Calculated properties

| Compound | Symmetry | System | Method | Remark | Workfunction [eV] |
|---|---|---|---|---|---|
| tetragonal BaZn2AlGe | I4mm | (100) surface plane, d_slab = 13.3 Å | r²SCAN+SOC | - | 3.28 |
| orthorhombic Mg2Zn3Ga4 | Fmmm | (110) surface plane, d_slab = 8.8 Å | BEEF-vdW | doubtful: the cells may differ in a second way, such as a distortion that only some of them made, so their differences needn't come from the stated change | 4.10 |